First-principles data

Within harmonic transition-state theory on rev-vdW-DF2, the elementary step SiH3CH3* → CH3* + SiH3* on the Si-terminated tetragonal MoSi2(112) slab bearing 12.1 O per nm² (surface cell area 1.24 nm²) (remark: this method missed its lab check on clean surfaces' barriers; the surface itself rearranges; the layer has a lower arrangement that the search missed; may include a further rebuilding of the surface; only an estimate, as no saddle converged) is found to have a log10 of the forward rate constant in s⁻¹ (200 °C) of -3.4, a log10 of the forward rate constant in s⁻¹ (300 °C) of -1.0 and a log10 of the forward rate constant in s⁻¹ (400 °C) of 0.7.
the gas-phase dissociative ionization e⁻ + GaMe2(iPr-amd) → GaMe(iPr-amd) + CH3⁺ + 2 e⁻ (iPr-amd: N,N'-diisopropylacetamidinato) was studied in r2SCAN-D4//ωB97X-D3(BJ) (remark: not checked against measurements), where its thermochemical threshold energy at 0 K equals 13.22 eV.